First-principles data

At the HSE06 with spin-orbit coupling where it matters, at 300 K level, Se2TeZr in P21/c, no. 14 shows a HSE06 density-of-states hole mass m_dh of 1.21 m₀ and a m*_DOS,e (HSE06) of 2.00 m₀. According to r²SCAN, C2NbTi in I41/amd, no. 141 has a G of 216 GPa and an E of 518 GPa. At the r2SCAN+rVV10 level, K2Mg3Te4 in P1 shows a lowest zone-center optical phonon frequency of 43 cm-1, a highest Γ-point phonon frequency including LO–TO splitting of 319 cm-1 and an average polar-mode frequency ⟨ω⟩ of 83 cm-1. According to r²SCAN, CHf3MgN3 in Pm-3m, no. 221 has a magnetization M of 0.0 μB per atom. According to r2SCAN+U, Cu3O6W in Pa-3, no. 205 has a magnetization M of 0.0 μB per atom. At the r²SCAN level, a (011) slab of post-perovskite CaO3Pt shows a surface energy γ of 1.6 J/m². According to r²SCAN, Ca3Ce3La7N13 in R3, no. 146 has an E_form of -1.5 eV/atom. At the r²SCAN level, the (110) surface of Sc2FeC2 in I4/mmm shows a surface energy γ of 1.2 J/m².